{"compound": "AlRhCo2", "space_group": "R-3m", "system": "on the lattice of IrRhCo2", "method": "DFT (PBEsol)", "density of states within about 0.2 eV of the Fermi level [states/eV per atom]": 1.265, "mean Fermi velocity [10⁵ m/s]": 2.321, "spin polarisation near the Fermi level [%]": -28.22, "largest spin moment on one atom [μB]": 1.273}
{"compound": "ordered Hf0.5Zr0.5Se2", "space_group": "No. 11", "method": "DFT (PBEsol)", "mean distance from the Se site to its 2 nearest neighbours [Å]": 2.698}